Simulation summary

crystal & system & functional & remark & result \\
\hline
wurtzite GaN & Mg–Sn defect pair (MgGa–SnGa), charge 0, atom: Sn with 4 N at 2.01 to 2.07 Å, part of the defect & r2SCAN ΔSCF & such values missed their lab check, which had only other elements & ΔE_B(Sn 3d) relative to Sn_Ga (q = +1) -0.48 eV; initial-state component of the Sn 3d XPS chemical shift, referenced to tin substituting for gallium in the +1 charge state -0.49 eV; final-state relaxation contribution to the Sn 3d BE shift (reference: Sn on the Ga sublattice at charge +1) 0.01 eV \\
cubic diamond (C) & N–Sn defect pair (NC–SnC), charge +1, atom: Sn with 6 C at 1.87 to 2.57 Å and 1 N at 1.91 Å, part of the defect & PBEsol ΔSCF on r2SCAN geometries & such values missed their lab check, which had only other elements; one k-point can split like atoms by about 0.3 eV & ΔE_B(Sn 3d) relative to Sn_C (q = 0) 1.57 eV \\